Calculated properties

We ran r2SCAN+rVV10 on Bi3O2Se3 (space group I4/mmm) and found that its mean Bader charge (Bi) is 1.54 e, its mean Bader charge (O) is -1.23 e and its mean Bader charge (Se) is -0.72 e.
When C9H11NOS (space group P-1, #2) is calculated with r2SCAN+rVV10, the mean Bader charge (C) is 0.17 e, the mean Bader charge (H) is 0.03 e, the mean Bader charge (O) is -1.17 e, the mean Bader charge (N) is -1.26 e and the mean Bader charge (S) is 0.58 e.
We ran DFT-r2SCAN on Ba3Zn2Ge4 (space group C2/m) and found that its mean Bader charge (Ba) is 1.24 e, its mean Bader charge (Zn) is -0.09 e and its mean Bader charge (Ge) is -0.88 e.
When Hf3Zr3CoAl2 (space group P-62m, #189) is calculated with DFT-r2SCAN, the mean Bader charge (Hf) is 0.82 e, the mean Bader charge (Zr) is 0.89 e, the mean Bader charge (Co) is -2.24 e and the mean Bader charge (Al) is -1.45 e.
When Ca2N2At (space group C2/c, #15) is calculated with DFT-r2SCAN, the mean Bader charge (Ca) is 1.44 e, the mean Bader charge (N) is -1.04 e and the mean Bader charge (At) is -0.81 e.
When Sr2ZrVO6 (space group P-1, #2) is calculated with r2SCAN+U, the mean Bader charge (Sr) is 1.62 e, the mean Bader charge (Zr) is 2.60 e, the mean Bader charge (V) is 2.24 e and the mean Bader charge (O) is -1.35 e.
When CaCuAl2 (space group Cmcm, #63) is calculated with DFT-r2SCAN, the mean Bader charge (Ca) is 1.34 e, the mean Bader charge (Cu) is -2.47 e and the mean Bader charge (Al) is 0.57 e.
When CH3N5OZn (space group Pbcm, #57) is calculated with r2SCAN+rVV10, the mean Bader charge (Zn) is 1.32 e, the mean Bader charge (C) is 1.65 e, the mean Bader charge (O) is -1.26 e, the mean Bader charge (N) is -0.66 e and the mean Bader charge (H) is 0.53 e.
When Zr2Rh3Ga9 (space group Cmcm, #63) is calculated with DFT-r2SCAN, the mean Bader charge (Zr) is 1.47 e, the mean Bader charge (Rh) is -1.12 e and the mean Bader charge (Ga) is 0.05 e.
When Pt12Ga3Ge (space group P4/mmm, #123) is calculated with DFT-r2SCAN, the mean Bader charge (Pt) is -0.32 e, the mean Bader charge (Ga) is 0.99 e and the mean Bader charge (Ge) is 0.82 e.
When Ti4GaAs (space group P4/mcc, #124) is calculated with DFT-r2SCAN, the mean Bader charge (Ti) is 0.76 e, the mean Bader charge (Ga) is -1.53 e and the mean Bader charge (As) is -1.53 e.
When SrAm2Se4 (space group I-42d, #122) is calculated with r2SCAN+rVV10, the mean Bader charge (Sr) is 1.47 e, the mean Bader charge (Am) is 1.61 e and the mean Bader charge (Se) is -1.17 e.
When Co3Ti3Te2O16 (space group Cm, #8) is calculated with r2SCAN+U, the mean Bader charge (Co) is 1.54 e, the mean Bader charge (Ti) is 2.38 e, the mean Bader charge (Te) is 3.43 e and the mean Bader charge (O) is -1.16 e.
When Hg2BrF2 (space group P-1) is calculated with r2SCAN+rVV10, the mean Bader charge (Hg) is 0.89 e, the mean Bader charge (Br) is -0.37 e and the mean Bader charge (F) is -0.71 e.
When Ti4Rh2In5 (space group P2/m, #10) is calculated with DFT-r2SCAN, the mean Bader charge (Ti) is 1.26 e, the mean Bader charge (Rh) is -1.48 e and the mean Bader charge (In) is -0.42 e.
We ran DFT-r2SCAN on tin(IV) sulfite (space group P21/c, #14) and found that its mean Bader charge (Sn) is 2.70 e, its mean Bader charge (S) is 2.66 e and its mean Bader charge (O) is -1.34 e.
When Ba8NiAu2 (space group C2/m, #12) is calculated with r2SCAN+rVV10, the mean Bader charge (Ba) is 0.60 e, the mean Bader charge (Ni) is -1.59 e and the mean Bader charge (Au) is -1.61 e.
We ran r2SCAN+rVV10 on Ta2NiTe5 (space group Cmcm, #63) and found that its mean Bader charge (Ni) is -0.17 e, its mean Bader charge (Ta) is 1.39 e and its mean Bader charge (Te) is -0.52 e.
We ran DFT-r2SCAN on RbEu(SO4)2 (space group C2/c, #15) and found that its mean Bader charge (Rb) is 0.92 e, its mean Bader charge (Eu) is 2.23 e, its mean Bader charge (S) is 4.08 e and its mean Bader charge (O) is -1.41 e.
We ran DFT-r2SCAN on Hf6CuSb2 (space group P-62m, #189) and found that its mean Bader charge (Hf) is 0.95 e, its mean Bader charge (Cu) is -1.97 e and its mean Bader charge (Sb) is -1.85 e.
We ran DFT-r2SCAN on IrPt5 (space group Cmmm, #65) and found that its mean Bader charge (Ir) is 0.17 e and its mean Bader charge (Pt) is -0.03 e.
We ran DFT-r2SCAN on Ir2CuAl8 (space group Immm, #71) and found that its mean Bader charge (Ir) is -5.14 e, its mean Bader charge (Cu) is -0.80 e and its mean Bader charge (Al) is 1.38 e.
We ran DFT-r2SCAN on ordered Hf2.5Ti0.5In2 (space group P4/mmm, #123) and found that its mean Bader charge (Hf) is 0.50 e, its mean Bader charge (Ti) is 0.67 e and its mean Bader charge (In) is -0.80 e.
When CuMnRhSe4 (space group Imma, #74) is calculated with DFT-r2SCAN, the mean Bader charge (Cu) is 0.47 e, the mean Bader charge (Mn) is 1.16 e, the mean Bader charge (Rh) is 0.37 e and the mean Bader charge (Se) is -0.50 e.
When MgZn2F6 (space group P42/mnm, #136) is calculated with DFT-r2SCAN, the mean Bader charge (Mg) is 1.80 e, the mean Bader charge (Zn) is 1.53 e and the mean Bader charge (F) is -0.81 e.
When IrPd2Bi4 (space group C2/m, #12) is calculated with DFT-r2SCAN, the mean Bader charge (Ir) is -0.78 e, the mean Bader charge (Pd) is -0.46 e and the mean Bader charge (Bi) is 0.42 e.
We ran DFT-r2SCAN on La2AgAuZn4 (space group Amm2, #38) and found that its mean Bader charge (La) is 1.44 e, its mean Bader charge (Ag) is -0.79 e, its mean Bader charge (Au) is -1.23 e and its mean Bader charge (Zn) is -0.22 e.
When La4IrPTe2 (space group P2/m, #10) is calculated with r2SCAN+rVV10, the mean Bader charge (La) is 1.58 e, the mean Bader charge (Ir) is -1.95 e, the mean Bader charge (P) is -1.79 e and the mean Bader charge (Te) is -1.28 e.
We ran DFT-r2SCAN on LaRh4B4 (space group P42/n, #86) and found that its mean Bader charge (La) is 1.68 e, its mean Bader charge (Rh) is -0.37 e and its mean Bader charge (B) is -0.05 e.
We ran DFT-r2SCAN on V2Ni3 (space group Cmcm, #63) and found that its mean Bader charge (V) is 0.98 e and its mean Bader charge (Ni) is -0.65 e.
We ran r2SCAN+rVV10 on CsRhUS3 (space group Cmcm, #63) and found that its mean Bader charge (Cs) is 0.80 e, its mean Bader charge (Rh) is 0.05 e, its mean Bader charge (U) is 1.98 e and its mean Bader charge (S) is -0.95 e.
When CaPd2Sn (space group Pmmn, #59) is calculated with DFT-r2SCAN, the mean Bader charge (Ca) is 1.43 e, the mean Bader charge (Pd) is -0.78 e and the mean Bader charge (Sn) is 0.13 e.